Computed values

- unimolecular decomposition of isolated Ga(GeH₃)Cl₂⁺ to Cl and a rearranged Ga(GeH₃)Cl⁺ ion: ωB97M-V//ωB97X-D3(BJ) (remark: not checked against measurements) dissociation energy D_0 0.85 eV
- amorphous In-Ga-Zn oxide (In:Ga:Zn = 3:1:2), O atom (bonded to 2 In and 1 Ga; 2.73 Å from the defect) at interstitial H (charge -1; as H on metal; nearest metals Zn at 1.7 Å, Zn at 1.7 Å, In at 3.0 Å, In at 3.2 Å and Ga at 3.3 Å): LAK on r²SCAN geometries (remark: such values missed their lab check; a learned potential made the glass; the structure isn't a minimum in HSE06; usually not the lowest form at this charge; includes a lasting rearrangement of the glass) ¹⁷O quadrupolar coupling constant C_Q 5.05 MHz
- (0001)-oriented α-Al₂O₃ with a hydroxylated surface (15.3 bridging OH sites/nm²), band of the O-H stretch of hydrogen-bonded OH bonded to two Al and Hf (2 modes per cell) at the reacting site after the step O-H* + HfI4 → O-HfI3* + HI, cell area 1.4 nm²: PBEsol (remark: such values missed their lab check in r2SCAN+rVV10; the product may have lower forms) intensity-weighted average harmonic wavenumber 3152 cm^-1
- single Ru adatom on θ-TaN(0001), with a full layer of NH in the places of the next N: rev-vdW-DF2 (remark: an idealized termination) adatom–H bond length (shortest) at the lowest-barrier diffusion transition state 1.62 Å, Δz from the clean surface's topmost atom, at the saddle point of the hop with the lowest activation energy 0.34 Å, Bader charge at the transition state for the most favourable hop 0.61 e, magnitude of the adatom's Hirshfeld spin moment at the transition state of the lowest-barrier hop 0.00 μ_B